Crystal, Space group, Theory, Remark, Result
stannite Cu2HgGeTe4, I-42m, Boltzmann equation in r2SCAN, without scattering by electrons, ratio of the best direction's lattice thermal conductivity to the worst's at 300 K by the Boltzmann equation in r2SCAN 1.25; lattice thermal conductivity in its worst direction at 300 K by the Boltzmann equation in r2SCAN 2.21 W/(m K); mean lattice thermal conductivity at 300 K by the Boltzmann equation in r2SCAN 2.57 W/(m K)
Ba2TeCl2, P-3m1, Boltzmann equation in r2SCAN+rVV10, -, "ratio of the best direction's lattice thermal conductivity to the worst's at 300 K by the Boltzmann equation in r2SCAN 1.09; lattice thermal conductivity in its worst direction at 300 K by the Boltzmann equation in r2SCAN 3.15 W/(m K); mean width of the phonons, as a share of their frequency, in r2SCAN with dispersion forces at 300 K 1.7 %; mean lattice thermal conductivity at 300 K by the Boltzmann equation in r2SCAN 3.24 W/(m K)"
Gd6 O12 W1, R-3, Boltzmann equation in r2SCAN, without scattering by spins, ratio of the best direction's lattice thermal conductivity to the worst's at 300 K by the Boltzmann equation in r2SCAN 1.31; lattice thermal conductivity in r2SCAN at 300 K in the worst direction 3.64 W/(m K); mean lattice thermal conductivity at 300 K by the Boltzmann equation in r2SCAN 4.02 W/(m K)
Co4 Mn1 S8, C2/m, Boltzmann equation in r2SCAN, "without scattering by electrons or spins; metallic, and in good metals electrons carry most of the heat; the lattice part leaves out scattering by electrons, so may be too high", ratio of the best direction's lattice thermal conductivity to the worst's at 300 K by the Boltzmann equation in r2SCAN 6.00; lattice thermal conductivity in its worst direction at 300 K by the Boltzmann equation in r2SCAN 2.56 W/(m K); mean lattice thermal conductivity in r2SCAN at 300 K 10.51 W/(m K)
Be1 Cd4 Te5, I-4, Boltzmann equation in r2SCAN, -, "ratio of the best direction's lattice thermal conductivity to the worst's at 300 K by the Boltzmann equation in r2SCAN 1.15; lattice thermal conductivity in its worst direction at 300 K by the Boltzmann equation in r2SCAN 3.54 W/(m K); mean width of the phonons, as a share of their frequency, in r2SCAN at 300 K 1.3 %; mean lattice thermal conductivity at 300 K by the Boltzmann equation in r2SCAN 3.90 W/(m K)"
Ga1 Gd3 O1, Pm-3m, Boltzmann equation in r2SCAN, "without scattering by electrons or spins; metallic, and in good metals electrons carry most of the heat; the lattice part leaves out scattering by electrons, so may be too high", ratio of the best direction's lattice thermal conductivity to the worst's at 300 K by the Boltzmann equation in r2SCAN 1.00; lattice thermal conductivity in r2SCAN at 300 K in the worst direction 4.01 W/(m K); mean lattice thermal conductivity at 300 K by the Boltzmann equation in r2SCAN 4.01 W/(m K)
As1 Sc3 Te3, P2_1/m, Boltzmann equation in r2SCAN, without scattering by electrons, ratio of the best direction's lattice thermal conductivity to the worst's at 300 K by the Boltzmann equation in r2SCAN 2.00; lattice thermal conductivity in its worst direction at 300 K by the Boltzmann equation in r2SCAN 2.81 W/(m K); mean lattice thermal conductivity in r2SCAN at 300 K 3.88 W/(m K)
Ag1 Cu1 Ge1 Hg1 Se4, I-4, Boltzmann equation in r2SCAN+rVV10, without scattering by electrons, ratio of the best direction's lattice thermal conductivity to the worst's at 300 K by the Boltzmann equation in r2SCAN 1.24; lattice thermal conductivity in its worst direction at 300 K by the Boltzmann equation in r2SCAN 0.51 W/(m K); mean lattice thermal conductivity in r2SCAN with dispersion forces at 300 K 0.60 W/(m K)